Q: What does optB88-vdW give for PbBa4SeI2 (P2/m)?
A: The average volume per atom is 44.0 Å^3/atom.

Q: What does PET-OMat-S+D3(BJ) (machine-learned potential) give for W4Se5Te3 (Cm)?
A: The average volume per atom is 21.8 Å^3/atom.